First-principles data

interstitial hydrogen close to the interface of a-HfO2 on 1L WS2, 0.4 Å inside 1L WS2 from interface #2, 1 O neighbours at charge +1, 1 Hf neighbours at charge -1 | HSE06+D3(BJ) (remark: one site in one model; a metastable level; this method missed its lab check) | ε(0/-1) − E_VBM (monolayer WS2) 1.37 eV | depth of the (0/-1) trap level below the conduction band edge of monolayer WS2 0.70 eV | 0/-1 trap level above the valence band edge of amorphous HfO2 2.72 eV | conduction band minimum of amorphous HfO2 minus the (0/-1) charge transition level 2.83 eV